Simulation summary

| Crystal | Symmetry | Case | Functional | Result |
|---|---|---|---|---|
| α-W | - | (111) slab, t_film = 3.6 Å | DFT-PBEsol | N(E) within ~0.2 eV of E_F 1.684 states/eV per atom |
| ordered GaTe0.25Se0.75 | #156 | - | rVV10 | a 3.931 angstrom; cell length c 16.28 angstrom |